Calculated properties

Task: estimate the WC result for cubic Pd2MnGa (Fm-3m).
Answer: magnetization M 1.0 μB per atom

Task: estimate the r2SCAN meta-GGA result for monoclinic BaAl4O7 (C2/c).
Answer: a-axis length 13.19 Å, b-axis lattice constant 9.248 Å, lattice constant c 5.614 Å, crystallographic density D_x 3.578 g/cm3, ⟨d_NN⟩ 1.826 Å and lattice parameter β (conventional cell) 104.5 degrees

Task: estimate the HSE06 hybrid DFT result for cubic Cs3SO4H (P-43m) ([111] axis strained uniaxially by +2%).
Answer: conduction-band effective mass 0.54 m_0

Q: What does WC give for ScAuAg (P4/mmm)?
A: The electronic DOS in a window of about ±0.2 eV centered on the Fermi energy is 0.405 states/eV per atom.